Computed values

We ran DFT-PBEsol on a two-dimensional (2D) nanosheet of indium gallium sulfide (InGaS<sub>2</sub>) (in the InGaSe<sub>2</sub> lattice) and found that its electron effective mass is 0.20 m_0.